rhombohedral ordered Ga1.5Al0.5O3 (#148), oxygen monovacancy, Wyckoff position 18f (0.01, 0.7, 0.12), at the chemical potential limit most favorable to the defect
functional: r2SCAN with HSE06 band edges
remark: further charges may be stable
formation energy with Fermi level at valence band top (charge +2): -4.29 eV
formation energy with Fermi level at valence band top (charge +1): -0.91 eV
formation energy with Fermi level at valence band top (charge 0): 2.34 eV